formula & space group & system & functional & remark & average carrier speed at the Fermi level [×10⁵ m/s] \\
\hline
monoclinic S3Ta & P2_1/m & after r2SCAN structural relaxation, unit cell with b < a < c & DFT-PBEsol & without dispersion, so weakly bound layers or chains may lie too far apart & 5.41 \\
Bi5La3Mg & P6_3/mcm & after r2SCAN structural relaxation & DFT (r2SCAN) & without dispersion, so weakly bound layers or chains may lie too far apart & 4.36 \\